compound  space group  theory  result
orthorhombic TaIrSe<sub>4</sub>  Pmn2<sub>1</sub>  r2SCAN+rVV10 shifted to the HSE06 gap  long-wavelength index of refraction 3.74; electronic dielectric constant 14.0; optical constant n at 589 nm 3.76; static electronic birefringence 1.193; Δn at 589 nm 0.200; direct-transition absorption onset at α = 1 × 10⁴ cm⁻¹ 0.76 eV
monoclinic Ta<sub>4</sub>OTe<sub>9</sub>I<sub>4</sub>  C2/c  r2SCAN+rVV10 shifted to the HSE06 gap  long-wavelength index of refraction 3.14; electronic dielectric constant 9.83; optical constant n at 589 nm 3.94; static electronic birefringence 0.402; Δn at 589 nm 0.828; direct-transition absorption onset at α = 1 × 10⁴ cm⁻¹ 1.41 eV
hexagonal Ca<sub>2</sub>Mg<sub>2</sub>CuP<sub>3</sub>  P6<sub>3</sub>/mmc  r2SCAN shifted to the HSE06 gap  long-wavelength index of refraction 2.83; electronic dielectric constant 8.01; optical constant n at 589 nm 3.25; static electronic birefringence 0.081; Δn at 589 nm 0.233; direct-transition absorption onset at α = 1 × 10⁴ cm⁻¹ 2.27 eV
Cu2Sc2Ge4O13  P21/m  r2SCAN shifted to the HSE06 gap  long-wavelength index of refraction 1.78; electronic dielectric constant 3.16; optical constant n at 589 nm 1.80; static electronic birefringence 0.077; Δn at 589 nm 0.086; Abbe number 44